| Crystal | Symmetry | Functional | Electron λ$_{mfp}$(300 K) [nm] |
|---|---|---|---|
| HfNbN$_{2}$ | P6$_{3}$/mmc | phonons alone in PBEsol, at 300 K | 2.3 |
| rocksalt yttrium bismuthide | - | phonons alone in PBEsol, at 300 K | 27.7 |
| CaF2-type platinum dialuminide | - | phonons alone in r²SCAN, at 300 K | 13.2 |
| fluorite-type AuIn$_{2}$ | - | phonons alone in PBEsol, at 300 K | 15.5 |
| Pd2CdZn | P4/mmm | phonons alone in PBEsol, at 300 K | 35.4 |
| Mg2RhH2 | I4/mmm | phonons alone in PBEsol, at 300 K | 7.8 |
| WTcIr2 | Pmm2 | phonons alone in PBEsol, at 300 K | 11.8 |
| Os$_{2}$AgAu$_{2}$Al$_{3}$ | P4/mmm | phonons alone in PBEsol, at 300 K | 11.1 |
| PtTeSe | P3m1 | phonons alone in PBEsol, at 300 K | 10.5 |
| MgAg$_{5}$ | P-3m1 | phonons alone in PBEsol, at 300 K | 37.5 |
| ZrVSi | P4/nmm | phonons alone in PBEsol, at 300 K | 8.3 |
| delta-AuSn | P6$_{3}$/mmc | phonons alone in PBEsol, at 300 K | 10.5 |
| RbCu$_{4}$TeS$_{2}$ | P4/mmm | phonons alone in PBEsol, at 300 K | 11.3 |
| ZrGa$_{3}$ | I4/mmm | phonons alone in PBEsol, at 300 K | 12.3 |
| Nb2InC MAX phase | P63/mmc | phonons alone in PBEsol, at 300 K | 7.6 |
| LiIr3CuZn | P-6 | phonons alone in PBEsol, at 300 K | 3.9 |
| Li$_{4}$TiB$_{4}$ | P-3m1 | phonons alone in PBEsol, at 300 K | 14.7 |
| CaOs$_{2}$P$_{2}$ | I4/mmm | phonons alone in PBEsol, at 300 K | 9.5 |
| Ni3ZnGaGe | P-6m2 | phonons alone in PBEsol, at 300 K | 15.1 |
| CeOs$_{2}$ | Fd-3m | phonons alone in PBEsol, at 300 K | 3.5 |
| CsCl-type thorium monotelluride | - | phonons alone in r²SCAN, at 300 K | 26.0 |
| Zr$_{6}$TcSb$_{2}$ | P-62m | phonons alone in PBEsol, at 300 K | 1.9 |
| LiMg$_{2}$Ga | Fm-3m | phonons alone in PBEsol, at 300 K | 8.8 |
| Th$_{2}$SbAs | R-3m | phonons alone in PBEsol, at 300 K | 9.0 |
| GaHf$_{2}$GeTe$_{2}$ | P-4m2 | phonons alone in r²SCAN, at 300 K | 13.9 |
| SrCaPt | F-43m | phonons alone in PBEsol, at 300 K | 40.1 |
| ScNb$_{3}$H$_{8}$ | Pm-3m | phonons alone in PBEsol, at 300 K | 4.6 |
| CaAl$_{2}$Si$_{2}$ | P-3m1 | phonons alone in PBEsol, at 300 K | 14.6 |
| BaIr2P2 | I4/mmm | phonons alone in PBEsol, at 300 K | 4.4 |
| Pt$_{2}$CuIn | P4/mmm | phonons alone in PBEsol, at 300 K | 31.7 |
| Ti$_{4}$AlGeC$_{2}$ | P-6m2 | phonons alone in PBEsol, at 300 K | 10.9 |
| LaRh$_{2}$B$_{2}$ | I4/mmm | phonons alone in PBEsol, at 300 K | 9.2 |